compound, space group, theory, net moment [μB per atom]
monoclinic Ca3Fe2TiO8, #4, r2SCAN+U, 0.00
CoPd6Cu, P4/mmm, r²SCAN, 0.47
tetragonal Fe3Rh12Al, #123, r²SCAN, 0.26
monoclinic PbMnIn2Br6, #14, r2SCAN+U+rVV10, 0.00
tetragonal La6CoIrIn2, #139, r²SCAN, 0.00
full-Heusler Rh2HfAl, -, r²SCAN, 0.07
Rb2Pd4U6Se17, P4/mnc, r2SCAN+rVV10, 0.41
tetragonal Sc2HfSi2, #127, r²SCAN, 0.09